When the (101̄0) surface of As1 Ge1 Mo2 (space group P6̄m2) is calculated with r2SCAN, the surface energy is 2.08 J/m².